First-principles data

Within DFT-r2SCAN, Mg-doped m-Hf0.25Zr0.75O2 (P21/c), 6.25 cat% Mg, with 3.12% compensating O vacancies (stress-free, one quasi-random Zr23Hf7Mg2O62 cell) (remark: not checked against measurements) is found to have a pseudocubic lattice parameter, shortest axis of 5.148 angstrom, an intermediate pseudo-cubic cell parameter of 5.183 angstrom and a pseudocubic long-axis length of 5.317 angstrom.
Within DFT-PBEsol, Mg-doped antipolar orthorhombic Pbca ZrO2 with 6.25% Mg on the cation sites and 3.12% charge-compensating O vacancies on the O sites (clamped to the polar phase's (111) plane at 0% biaxial strain, in its own lowest orientation, one quasi-random Zr30Mg2O62 cell) (remark: not checked against measurements) is found to have a pseudocubic lattice parameter, shortest axis of 5.041 angstrom, an intermediate pseudo-cubic cell parameter of 5.106 angstrom and a pseudocubic long-axis length of 5.226 angstrom.